Calculated properties

TaCoIr (Pmma) (2 + 2 superlattice) was studied in DFT (r2SCAN), where its formation enthalpy equals -0.38 eV per atom.
BSi2As (I-42d) was studied in hybrid DFT (HSE06), where its formation enthalpy equals -0.10 eV per atom.
Within PET-MAD-S 1.6 (machine-learned potential), Ti4V (I4/m) (remark: doubtful: it relaxed to a cell whose proportions differ from the given one's by over 8%) is found to have a formation enthalpy of 0.10 eV per atom.
marcasite osmium dinitride was studied in DFT (r2SCAN), where its formation enthalpy equals 0.45 eV per atom.
Cu₄Ge₂Se₃S₃ (Pmm2) (2:2 superlattice) was studied in vdW-DF (remark: doubtful: it includes the strain energy of another functional's geometry), where its formation enthalpy equals -0.26 eV per atom.
Within vdW-DF-C09, YPtPdIn (P6₃mc) (remark: doubtful: it includes the strain energy of another functional's geometry) is found to have a formation enthalpy of -0.91 eV per atom.
AgSbSe (Pnma) was studied in DFT-PBEsol, where its formation enthalpy equals -0.05 eV per atom.
Within vdW-DF-C09, HfZrTi₂Te₈ (P2/m) (1:1 superlattice) (remark: doubtful: it includes the strain energy of another functional's geometry) is found to have a formation enthalpy of -0.78 eV per atom.